DFT results

amorphous WO3 with an OH density of 4.1 nm⁻², as a model of native W oxide, reaction O-H* + HfI4 → O-HfI3* + HI, simulation cell cross-section 1.46 nm² by optB88-vdW//r²SCAN+rVV10 (remark: not checked against measurements; one patch of a glass that a learned potential made) -> reaction energy (from the separated reactants to the adsorbed products) -1.35 eV, reaction energy (from the separated reactants to the separated products) -0.90 eV, desorption energy of the gaseous product 0.45 eV